Simulation summary

With HSE, we obtain for ferroelectric orthorhombic ZrO2 (-3% biaxial strain in the (010) plane) a mean electron effective mass of 1.59 m_e. With GLLB-SC, we obtain for tetragonal GaCd2LiS4 in I-4, no. 82 a mean electron effective mass of 0.25 m_e. Calculations on monoclinic CdMg2I6 in C2/m, no. 12 (at 8 GPa) with rMS-RPBEl yield a mean electron effective mass of 0.49 m_e. With r2SCAN+D4, we obtain for BaSrCuAsO in Cm a mean electron effective mass of 0.89 m_e. With GGA-PBEsol, we obtain for trigonal WGaLaO6 in P312, no. 149 a mean electron effective mass of 0.82 m_e. As measured, unstrained Bi2Se3 (trigonal, R-3m) has an electron mass of 0.15 m_e (density-of-states). Calculations on trigonal Bi2Se3 in P31c, no. 159 (+2% biaxial strain in the (10-10) plane) with r2SCAN+rVV10 yield a mean electron effective mass of 0.27 m_e. With r²SCAN, we obtain for monoclinic Ga4In2Te5Se in Cm, no. 8 a mean electron effective mass of 0.21 m_e. Calculations on InAl4NAs4 in Imm2 with r²SCAN yield a mean electron effective mass of 0.13 m_e.